First-principles data

LiNO3 (lithium nitrate) (R-3c, no. 167) / strained cells' stresses (r2SCAN+rVV10) / longitudinal modulus, as AMSET was given it: 97 GPa
AgGaSeS (Cc, No. 9) / strained cells' stresses (r2SCAN) / longitudinal modulus, as AMSET was given it: 86 GPa
Sr<sub>5</sub>P<sub>8</sub> (C2/m, No. 12) / strained cells' stresses (r2SCAN+rVV10) / longitudinal modulus, as AMSET was given it: 98 GPa
AlSe (P6<sub>3</sub>/mmc, No. 194) / strained cells' stresses (r2SCAN+rVV10) / longitudinal modulus, as AMSET was given it: 56 GPa
α-GeSe (Pnma), temperature: 600, bands: hse06, carriers: holes, doping: 19 / strained cells' stresses (r2SCAN+rVV10) / longitudinal modulus, as AMSET was given it: 56 GPa
ordered MgSe<sub>0.2</sub>S<sub>0.8</sub> (R-3m, No. 166), temperature: 900, bands: hse06, carriers: electrons, doping: 19 / strained cells' stresses (r2SCAN) / longitudinal modulus, as AMSET was given it: 150 GPa
BaIn2Sb4 (Pnma) / strained cells' stresses (r2SCAN+rVV10) / longitudinal modulus, as AMSET was given it: 68 GPa
LaGaTe2 (R-3m), temperature: 900, bands: hse06, carriers: electrons, doping: 19 / strained cells' stresses (r2SCAN) / longitudinal modulus, as AMSET was given it: 55 GPa
Cu<sub>2</sub>ZrSe<sub>3</sub> (C2/m, No. 12) / strained cells' stresses (r2SCAN+rVV10) / longitudinal modulus, as AMSET was given it: 91 GPa
LiCuIn<sub>2</sub>Te<sub>4</sub> (I-4, No. 82) / strained cells' stresses (r2SCAN+rVV10) / longitudinal modulus, as AMSET was given it: 60 GPa
MgCd2Te3 (Cc) / strained cells' stresses (r2SCAN+rVV10) / longitudinal modulus, as AMSET was given it: 59 GPa
α-BaZn<sub>2</sub>As<sub>2</sub> (Pnma, No. 62) / strained cells' stresses (r2SCAN) / longitudinal modulus, as AMSET was given it: 105 GPa